Simulation summary

Q: What does HSE06 on r2SCAN geometries give for an In atom (bonded to 4 O; 3.72 Å from the defect) at an O vacancy (charge 0; the missing O was bonded to 3 In; nearest metals In at 1.9 Å, In at 2.5 Å, In at 2.5 Å, In at 3.1 Å and In at 3.3 Å) in amorphous indium zinc oxide with an atomic In:Zn ratio of 5:1 (remark: such values missed their lab check, which had only other elements; a learned potential made the glass; it may ionize in a larger cell)?
A: The quadrupole coupling C_Q of ¹¹⁵In is -158 MHz.

Q: What does r2SCAN meta-GGA give for an N vacancy near the interface of Si3N4 on the polar faces of Al0.25Ga0.75N (2.3 Å into the amorphous Si3N4 from interface 2, the N face, (000-1), of Al0.25Ga0.75N against Si3N4, at a site bonded to 3 Si) (remark: one site in one model; a metastable level in HSE06; the defect moves or rebonds away from this site; a nearby site is lower; a lower state of another sort isn't counted; not converged with the cell's size; the same calculation in HSE06 missed its lab check)?
A: The transition level above valence band of Al0.25Ga0.75N (+2/+1) is 1.60 eV.

Q: What does r2SCAN+rVV10 give for the etch step (*O)2SiF2 + H2O(g) + H2O(g) → (*O)SiF2(OH) + *OH + H2O(g) (H2O breaking the Si-O back bond, with a second H2O as the proton's relay) on hydroxylated α-quartz SiO2(0001) (9.7 geminal silanols/nm²) (lateral cell size: 1.44 nm²)?
A: The highest occupied level of the slab (after the step, with any gaseous product gone, relative to vacuum) is -8.19 eV, the lowest unoccupied level of the slab (after the step, with any gaseous product gone, relative to vacuum) is -1.91 eV and the change in the cell's outward dipole (after the step, with any gaseous product gone, from the surface before the step) is 0.03 e Å.

Q: What does r2SCAN on r2SCAN+rVV10 geometries give for a Si atom (bonded to 3 Ru of the surface) of the adsorbed product of the step SiH2Cl* → SiH2* + Cl* (earlier: SiH2Cl2 dissociates at its bond to Cl) on bare Ru(0001) (coverage 0.99 per nm²) (remark: two H had left the Si atom beforehand, which the equation doesn't show; the product may have lower forms)?
A: The Bader charge of Si (ground state) is 0.56 e, the Bader charge of Si (with the core hole, counting its charge) is -0.15 e and the adsorbate's gain of Bader electrons with the core hole (which overstates the charge transfer) is 1.70.

Q: What does HSE06 hybrid DFT give for migration of the gold interstitial in monoclinic HfO2 in P21/c, No. 14 (path: the lowest for long-range travel, charge +3) (remark: a rival form or path lies close; not checked against measurements)?
A: The lowest principal value of the saddle's elastic dipole less the ground state's orientation average (positive if it expands the crystal) is -0.1 eV, the middle principal value of the saddle's elastic dipole less the ground state's orientation average (positive if it expands the crystal) is 13.4 eV and the highest principal value of the saddle's elastic dipole less the ground state's orientation average (positive if it expands the crystal) is 19.1 eV.

Task: estimate the r2SCAN+rVV10 result for an N atom (bonded to O and Co) of gaseous tricarbonyl(nitrosyl)cobalt (Co(CO)3(NO)) (free gas-phase molecule).
Answer: bond length N-O 1.15 Å and bond length N-Co 1.64 Å

Task: estimate the TASK on r2SCAN geometries result for arsenic-doped 4H-SiC (P6_3mc) containing 1.0×10²¹ cm⁻³ of substitutional As_Si (2.08% of that sublattice) (neutral impurity under periodic boundary conditions, cubic-like (k) site surrounded by 4 C, site-symmetry group 3m, cell held at the undoped r2SCAN lattice, without spin-orbit coupling) (remark: not checked against measurements; another form is close in energy, and other methods may prefer it).
Answer: number of free electrons per dopant 1

Q: What does r2SCAN meta-GGA give for an O atom (bonded to 1 In and 3 Zn; 3.06 Å from the defect) at an O vacancy (charge 0; the missing O was bonded to 3 In and 1 Zn; nearest metals In at 2.0 Å, In at 2.0 Å, In at 2.7 Å, Zn at 2.7 Å and Zn at 2.9 Å) in amorphous indium zinc oxide with an atomic In:Zn ratio of 1:3 (remark: such values missed their lab check; a learned potential made the glass; it may ionize in a larger cell; the sign means little, as η is near 1)?
A: The quadrupole coupling C_Q of ¹⁷O is 3.27 MHz and the field-gradient asymmetry η is 0.97.